First-principles data

Intact adsorbed HfCp2Me2 on Ru(0001)-(2×2) with 0.25 ML of O in hcp sites (surface coverage 0.99 nm⁻²) was studied in r²SCAN on r²SCAN+rVV10 geometries (remark: at best metastable, as a reacted form is lower), where its Φ (with adsorbate) equals 3.42 eV.
the aqueous conversion of [Y(C2H3O2)(H2O)6]²⁺ (dodecahedral, singlet, ligand bound by 2 carboxyl O) to [Y(C2H3O2)(H2O)8]²⁺ (tricapped trigonal prismatic, singlet, ligand bound by 1 carboxyl O) (balanced by liquid water; ligand, in any protonation state: acetate) was studied in ωB97M-V/SMD//B3LYP-D4 with no outer waters (remark: not checked against measurements), where its standard free energy change ΔG° at 25 °C equals 18.6 kJ/mol.
Within HSE06, Al$_{Si}$ in 4H-silicon carbide (Wyckoff 2b, 4 × C at ⟨d⟩ = 1.89 Å, all Δμ = 0 relative to the elements) (remark: not checked against measurements) is found to have a formation energy with the Fermi level at midgap of 0.79 eV, a most stable charge state with the Fermi level at midgap of -1 e, an E$_{form}$ at the VBM (q = 0) of 2.09 eV and an E$_{form}$ at the VBM (q = -1) of 2.36 eV.
Cu$_{Hf}$ in m-hafnium oxide (charge -2, spin 1/2, about C1 symmetry, nucleus: O with 1 Cu at 2.11 Å and 3 Hf at 2.12 to 2.22 Å, 2.11 Å from the atom with the most spin) was studied in HSE06, where its ¹⁷O HFC principal value A$_{ii}$ (lowest in magnitude) equals -28.4 MHz, its ¹⁷O principal hyperfine coupling constant (middle by magnitude) equals -28.5 MHz, its ¹⁷O principal hyperfine coupling constant (largest in magnitude) equals -63.1 MHz and its core contribution to the ¹⁷O Fermi contact term equals 8.79 MHz.